SevenNet-l3i5 (machine-learned potential) predicts that Mg6NiGa2 in P-62m has an energy of formation of -0.15 eV per atom. HSE06 hybrid DFT gives Ag2SnSTe2 in P3m1 a density of states within about 0.2 eV of the Fermi level of 0.509 states/eV per atom.